Computed values

When an Ag atom occupying a Ga lattice site in GaN (charge +1, spin 3/2, about C3v symmetry, nucleus: Ga with 4 N at 1.94 to 1.95 Å, 3.23 Å from the atom with the most spin, mean of 3 alike) is calculated with HSE06, the e²qQ/h for ⁶⁹Ga is 10.6 MHz, the asymmetry of the EFG tensor is 0.07, the N↑ − N↓ in the atom's Voronoi cell is -0.001 electrons, the net s-electron spin within the atom's projector augmented-wave sphere is -0.004 electrons, the atomic p spin population ρp (PAW sphere) is -0.004 electrons and the Nd↑ − Nd↓ in the atom's PAW sphere is 0.006 electrons.
We ran PBEsol on HSE06 geometries on Se on O's site in β-Ga2O3 in C2/m (charge +1, spin 1/2, on the O site with 3 Ga at a mean 1.91 Å, about C1 symmetry, nucleus: Ga with 5 O at 1.91 to 2.07 Å and 1 Se at 2.51 Å, 2.51 Å from the atom with the most spin) (remark: this charge is never the stable one) and found that its e²qQ/h for ⁶⁹Ga is -5.97 MHz and its N↑ − N↓ in the atom's Voronoi cell is 0.037 electrons.